- (2×2)-O_fcc/Ir(111) at θ_O = 0.25, surface Ir atom (bonded to 9 Ir, and to Nb of the adsorbate; 1.3 Å below the adsorbate-free surface's top heavy atom) beside reacted NbCl5 (split into Cl4Nb (on Ir and O) and Cl (on Ir)), coverage 0.98 per nm²: r2SCAN+rVV10 (remark: other products may be lower) shortest Ir-Ir bond distance 2.61 Å, max. Ir-Ir bond distance 2.78 Å, Ir–Nb bond length to the adsorbate 2.61 Å